First-principles data

Ga2SeS, sheet; PBEsol; formation energy -0.59 eV per atom
monoclinic LiMgGa2 [P2/m]; PBEsol; formation energy -0.23 eV per atom
trigonal Ga3PAs2 [P3m1]; revPBE; formation energy -0.38 eV per atom
cubic InF3 [Pm-3m]; PBE; formation energy -2.49 eV per atom; vs experimental value: InF3 (R-3c): formation enthalpy = -3.0831 eV/atom (298 K)